Calculated properties

## Ag1 Al1 S4 Si1 [I-4, #82]
PBE results
ρ: 3.05 g cm⁻³
energy above the lowest-energy combination of other phases: 19 meV/atom
cohesive energy of the solid: 3.96 eV atom⁻¹

## LaSF [P4/nmm]
PBE results
ρ: 5.46 g cm⁻³
energy above the lowest-energy combination of other phases: -39 meV/atom
cohesive energy of the solid: 5.92 eV atom⁻¹
experimental value: density 5.54 g/cm³ (tetragonal PbFCl type, 298 K, directly measured, not X-ray)